Computed values

ZrI2 [P63/mmc], temperature: 900, bands: hse06, carriers: holes, doping: 19 by AMSET without the carriers' screening of phonons (r²SCAN's bands fitted to HSE06's, with spin-orbit coupling) => polar optical phonon (POP) fraction of intrinsic hole scattering at 900 K 63 %, polar optical phonon scattering rate of holes in the pure crystal at 900 K 2.3 per ps, thermoelectric power from AMSET for 10¹⁹ holes/cm³ at 900 K 445 μV/K
Hf3C2N [P-3m1], (01-13) face by DFT (r2SCAN) => surface formation energy 2.2 J/m^2
MgSi8C8 [R-3m], (0001) surface by DFT (r2SCAN) => VBM depth below vacuum 2.7 eV
Sc5O4N [I4/m], spin-orbit: if heavy by linear response in r²SCAN => λ_e-ph 0.61
Ca3LaSb3 [P213] by HSEsol => E_form -1.3 eV per atom
α-GeSe [Pnma] by r²SCAN+rVV10 => E_form -0.2 eV per atom; vs measured: formation enthalpy = -50.3 kJ/mol (298.15 K, fluorine combustion calorimetry)
ordered Hg0.25Zn0.75Se [I-42m] by hybrid DFT (HSE06) => theoretical lowest direct bandgap 1.62 eV, theoretical band gap with SOC 1.48 eV
SrTa2Si4O14 [Amm2] by DFT (r2SCAN) => optical dielectric constant calculated with r2SCAN 2.77
GaSb(BO3)2 [R-3] by rev-vdW-DF2 => E_form -2.1 eV per atom
ZnSiAs2 [P-4m2] by DD-RSH-CAM with spin-orbit coupling => theoretical band gap 0.7 eV; vs measured: ZnSiAs2 (chalcopyrite, I-42d): band gap = 1.7 eV (298 K)
Na2AgAuO4 [P2/m], temperature: 300 by hybrid DFT (HSE06) => highest principal lattice thermal conductivity at 300 K from the Peierls–Boltzmann equation with the HSE06 hybrid functional 30.52 W m-1 K-1, mean phonon thermal conductivity κ_ph at 300 K for isotopically pure material (Boltzmann transport, HSE06) 12.47 W m-1 K-1, relative contribution of four-phonon processes to the scattering of heat-carrying modes at 300 K, from the Boltzmann transport equation with HSE06 14.0 %, mean free path above which phonons carry half of the heat at 300 K (Boltzmann transport, HSE06) 26.2 nm, lattice thermal conductivity κ_a at 300 K (Boltzmann transport, HSE06 hybrid functional) 2.51 W m-1 K-1, lattice contribution to the thermal conductivity along b at 300 K (Boltzmann transport, HSE06 hybrid functional) 30.52 W m-1 K-1
YThSbAs [R3m] by r²SCAN+rVV10 => mass per unit volume 7.64 g cm⁻³, E_compound − E_competing phases 35 meV atom⁻¹, cohesion energy 5.61 eV per atom, density of states at the Fermi level 0.43 per eV per atom
NaAu3Ga4S8 [P1] by r²SCANh (remark: without LO-TO splitting) => maximum zone-center phonon frequency (no LO-TO splitting) 406 1/cm
AlN [P63mc] by DFT (r2SCAN) => modulus of rigidity (G) 55 GPa, Young's modulus of elasticity 133 GPa; vs measured: AlN (hexagonal, P63mc): Young's modulus = 350 GPa (ceramic); AlN (wurtzite, P63mc): shear modulus = 154 GPa (single crystal, indentation)
BeMnO3 [R-3c] by hybrid DFT (HSE06) => theoretical lowest direct bandgap 2.86 eV
Cu2ZnSnTe2Se2 [C2] by hybrid DFT (HSE06) => theoretical band gap 0.6 eV